Q: What does PBEsol give for an isolated copper adatom on the (0001) surface of titanium subjected to 1.5% tensile biaxial strain?
A: The distance to the nearest Ti atom (at the easiest hop's saddle) is 2.48 Å, the height above the clean surface's outermost atom (at the easiest hop's saddle) is 1.81 Å and the magnitude of its Hirshfeld spin moment (at the easiest hop's saddle) is 0.02 μB.

Q: What does rev-vdW-DF2 give for a single Rh adatom on the bare Ti termination of TiN(111)?
A: The distance to the nearest Ti atom (at its lowest site) is 2.44 Å, the height above the clean surface's outermost atom (at its lowest site) is 1.82 Å, the Bader charge (at its lowest site) is -1.09 e and the magnitude of its Hirshfeld spin moment (at its lowest site) is 0.04 μB.

Task: estimate the PBEsol result for the Cu adatom on pseudomorphic 2 ML Ti/Ta(110) (remark: the added element's arrangement is assumed).
Answer: distance to the nearest Ti atom (at its lowest site) 2.51 Å, height above the clean surface's outermost atom (at its lowest site) 1.77 Å, Bader charge (at its lowest site) -0.72 e and magnitude of its Hirshfeld spin moment (at its lowest site) 0.00 μB